Calculated properties

Formula & Symmetry & Theory & net magnetization [μ_B/atom] \\
\hline
LaRhAl4Si2 & P4/mmm & r2SCAN & 0.00 \\
Li4Al3Si3O12Br & P-43n, no. 218 & r²SCAN+rVV10 & 0.00 \\
Ba2Al2WO8 & P4bm, no. 100 & r2SCAN & 0.00 \\
Rb2KBiBr6 & Fm-3m, no. 225 & r²SCAN+rVV10 & 0.00 \\
Nb3RuAs8 & Cm, no. 8 & r2SCAN & 0.00 \\
Hg2WO4 & P2/c & r²SCAN+rVV10 & 0.00 \\
HfTe3 & P21/m, no. 11 & r²SCAN+rVV10 & 0.00 \\
SrBiO2Cl & P4/mmm, no. 123 & r²SCAN+rVV10 & 0.00 \\